With r2SCAN, we obtain for Ti2Ag [I4/mmm] a V/N of 17.1 Å³/atom.
With HSE06, we obtain for Cs2PdBr2Cl3 [I4/mmm] a theoretical Eg of 1.33 eV.